First-principles data

Task: estimate the r2SCAN meta-GGA result for ordered In₀.₂₅Al₀.₇₅As₀.₅Sb₀.₅ [R3m] (+1.5% biaxial strain in the (0001) plane).
Answer: energy relative to the unstrained cell 4.902 meV/atom and mean in-plane stress, positive in tension 1.860 GPa

Q: What does LAK give for NaBSiS₄ [I4̄] (remark: doubtful: it includes the strain energy of another functional's geometry)?
A: The energy of formation is -0.85 eV/atom.